Task: estimate the rev-vdW-DF2 result for the band of the Si-O stretch of OH bonded to Si (the higher in wavenumber of 2 such; 2 modes per cell) at the reacting site before the step O-H* + O-Hf(C5H5)(NMe2)2* → (O)2Hf(C5H5)(NMe2)* + HNMe2 (earlier: HfCp(NMe2)3 binds at O-H and loses NMe2 as HNMe2) on amorphous SiO2 with a surface OH density of 4.1 nm⁻² (1.5 nm² surface cell) (remark: one small patch, and a learned potential made the glass).
Answer: ⟨d⟩ of the stretching bonds 1.613 Å

Task: estimate the rev-vdW-DF2 result for the band of the antisymmetric Sn-C stretch of CH3 bonded to Sn (one mode per cell) at the reacting site after the step O-SnMe3* + H2O → O-SnMe2(OH)* + CH4 (earlier: SnMe4 binds at O-H and loses Me as CH4) on amorphous InGaZnO4 with 6.9 OH per nm² (1.2 nm² cell) (remark: one small patch, and a learned potential made the glass; the product may have lower forms).
Answer: ⟨d⟩ of the stretching bonds 2.141 Å

Q: What does DFT-PBEsol give for the band of the antisymmetric Ge-H stretch of GeH3 bonded to Ge (2 modes per cell) at the reacting site after the step Ge2H6(g) → Ge2H5* + H* (at the two atoms of one dimer (bare Si and bare Si)) on Si(001)-2×1 with adsorbed H on all spectator sites (2.4 nm² surface cell) (remark: the product may have lower forms)?
A: The ⟨d⟩ of the stretching bonds is 1.536 Å.

Q: What does r2SCAN+rVV10 give for the band of the symmetric N-H stretch of weakly hydrogen-bonded NH2 bonded to Hf and Si (mixed with the symmetric N-H stretch of weakly hydrogen-bonded NH2 bonded to Si; one mode per cell) at the reacting site after the step N-H* + HfCl4 → N-HfCl3* + HCl on a-Si3N4 with 4.3 NH2 sites/nm² and 4.3 NH sites/nm² (1.2 nm² surface cell) (remark: one small patch, and a learned potential made the glass; the product may have lower forms)?
A: The ⟨d⟩ of the stretching bonds is 1.016 Å, the Cartesian spring constant between the bonded atoms along the internuclear axis is 40.2 eV/Å², the share of the assigned vibration in the band is 76 % and the H-bond length d(H···N) is 2.32 Å.

Task: estimate the rev-vdW-DF2 result for the band of the antisymmetric Ru-O stretch of O bonded to three Ru (2 modes per cell) at the reacting site after the step OMe* → O* + CH3* (earlier: OMe is adsorbed alone) on bare ruthenium (0001) substrate (1.0 nm² surface cell) (remark: the product may have lower forms).
Answer: ⟨d⟩ of the stretching bonds 2.001 Å

Task: estimate the rev-vdW-DF2 result for the band of the La-O stretch of O bonded to Hf and three La (the higher in wavenumber of 2 such; one mode per cell) at the reacting site after the step O-H* + O-HfCl3* → (O)2HfCl2* + HCl (earlier: HfCl4 binds at O-H and loses Cl as HCl) on hydroxylated (0001) surface of hexagonal La2O3 with 10.0 OH groups per square nanometer (1.2 nm² surface cell) (remark: one of several forms of this termination; the product may have lower forms).
Answer: ⟨d⟩ of the stretching bonds 2.545 Å

Q: What does DFT-PBEsol give for the band of the C-H stretch of CH3 bonded to N (the higher in wavenumber of 2 such; one mode per cell) at the reacting site after the step SiMe2(NMe2)2 → SiMe2(NMe2)* + NMe2* on clean monoclinic HfO2(-111) surface (1.3 nm² surface cell) (remark: the product may have lower forms)?
A: The ⟨d⟩ of the stretching bonds is 1.101 Å.

Task: estimate the DFT-PBEsol result for the band of the Ge-S stretch of SH bonded to Ge (4 modes per cell) on SH/H-terminated Ge(100)-(2×1) (one of each per dimer, all SH on the same side of the dimer row) (1.3 nm² surface cell).
Answer: ⟨d⟩ of the stretching bonds 2.249 Å

Q: What does rev-vdW-DF2 give for the band of the symmetric Mo-O stretch of O bonded to C and two Mo (mixed with the symmetric Mo-C stretch of C bonded to three Mo, O and W; one mode per cell) at the reacting site after the step W(CO)6 → W(CO)5* + CO* on bare molybdenum (110) substrate (1.1 nm² surface cell) (remark: the product may have lower forms)?
A: The ⟨d⟩ of the stretching bonds is 2.152 Å.